Calculated properties

r2SCAN predicts that cubic CoNiBe$_2$ (Fm$\bar{3}$m, No. 225) has a resistivity at 300 K of a square wire 8 nm wide in r2SCAN of 13.6 μΩ cm.

r2SCAN gives orthorhombic Ti$_3$Ru$_2$OsP$_3$ (Amm2, No. 38) a resistivity at 300 K of a square wire 8 nm wide in r2SCAN of 130.0 μΩ cm.

r2SCAN gives MoH2 (Fm-3m) a resistivity at 300 K of a square wire 8 nm wide in r2SCAN of 28.8 μΩ cm.

r2SCAN gives AlB2-type BaGa$_2$ a resistivity at 300 K of a square wire 8 nm wide in r2SCAN of 84.2 μΩ cm.